Simulation summary

At the CHGNet 0.3.0 (machine-learned potential) level, an isolated sheet of AlBAs2 (remark: doubtful: it relaxed to a cell whose proportions differ from the given one's by over 8%) shows a mean in-plane Young's modulus of the sheet of 29.25 N/m.
At the r2SCAN meta-GGA level, a sheet of ZrSeTe shows a mean in-plane Young's modulus of the sheet of 61.29 N/m.
At the DFT (PBE) level, an isolated sheet of WO2 shows a mean in-plane Young's modulus of the sheet of 239.2 N/m.
According to PET-OMat-S (machine-learned potential), an isolated sheet of NbS2 has a mean in-plane Young's modulus of the sheet of 72.76 N/m.
According to DFT (PBEsol), a sheet of SnSe2 has a mean in-plane Young's modulus of the sheet of 60.37 N/m.
At the MACE-MPA-0 (machine-learned potential) level, an isolated sheet of ordered W0.5Mo0.5Te2 shows a mean in-plane Young's modulus of the sheet of 70.27 N/m.
According to DFT (PBE), an isolated sheet of ordered CdS0.5Se0.5 has a mean in-plane Young's modulus of the sheet of 57.57 N/m.
At the DFT (PBE) level, an isolated sheet of MoTe2 shows a mean in-plane Young's modulus of the sheet of 78.54 N/m.
At the MACE-MPA-0 (machine-learned potential) level, a sheet of Al2SeS shows a mean in-plane Young's modulus of the sheet of 71.01 N/m.
At the DFT (PBE) level, an isolated sheet of PbSe shows a mean in-plane Young's modulus of the sheet of 47.59 N/m.
According to DFT (PBEsol), an isolated sheet of SnS2 has a mean in-plane Young's modulus of the sheet of 70.20 N/m.
At the CHGNet 0.3.0 (machine-learned potential) level, an isolated sheet of RbF shows a mean in-plane Young's modulus of the sheet of 21.51 N/m.
According to DFT (PBE), an isolated sheet of MoSSe has a mean in-plane Young's modulus of the sheet of 112.8 N/m.
At the PET-MAD-S 1.6 (machine-learned potential) level, an isolated sheet of MoS2 shows a mean in-plane Young's modulus of the sheet of 126.8 N/m.
At the PET-MAD-S 1.6 (machine-learned potential) level, a sheet of TaMoTe4 shows a mean in-plane Young's modulus of the sheet of 60.29 N/m.
According to DFT (PBEsol), an isolated sheet of ordered In0.5Ga0.5Se0.5Te0.5 has a mean in-plane Young's modulus of the sheet of 55.10 N/m.